Crystal; Case; Theory; Remark; Result
periclase (magnesium oxide); Y at the Mg position, charge +1, atom: Mg with 6 O at 2.05 to 2.16 Å, 3.1 Å from the defect; HSE06 ΔSCF on r2SCAN geometries; "such values missed their lab check, which had only other elements; the frozen core may make Mg's shifts 10 to 20% too large"; Mg 2p core-level binding energy shift from the defect-free crystal 0.50 eV
B4 zinc oxide; complex formed by the Li interstitial and Mg at the Zn position, charge +1, atom: Mg with 4 O at 1.96 to 2.00 Å, part of the defect; HSE06 ΔSCF on r2SCAN geometries; "such values missed their lab check, which had only other elements; the frozen core may make Mg's shifts 10 to 20% too large"; Mg 2p XPS chemical shift vs. Mg on the Zn site (q = 0) 0.55 eV